DFT-PBE gives NaBiSSe (I41md) (-1.5% biaxial strain in the (110) plane, other dimensions held) (remark: doubtful: the k-points may have missed a band edge, or a crossing of bands) an electron band mass of 0.13 m_0.

optB88-vdW gives SrPbTi2O6 (strontium lead titanium oxide) (#107) (remark: doubtful) an electron band mass of 0.72 m_0.

DFT-r2SCAN predicts that InKClBr (#99) has an electron band mass of 0.36 m_0.

DFT (LDA) gives Ge2As2Te5 (#164) (remark: doubtful: the gap is so narrow that the bands may be inverted) an electron band mass of 0.08 m_0.

RPBE gives SnCdMgGeO6 (#146) (+2% uniaxial strain along [1-100]) an electron band mass of 0.24 m_0.

DFT-PBEsol predicts that InAlN2 (indium aluminum nitride) (#156) has an electron band mass of 0.14 m_0.

DFT (LDA) predicts that RbOH (rubidium hydroxide) (#11) (-0.75% biaxial strain in the (010) plane) has an electron band mass of 0.39 m_0.

DFT-PBE gives TiWO5 (titanium tungsten oxide) (#26) (+2.25% shear strain between [001] and [010]) (remark: doubtful: the cell may not be fully relaxed) an electron band mass of 1.01 m_0.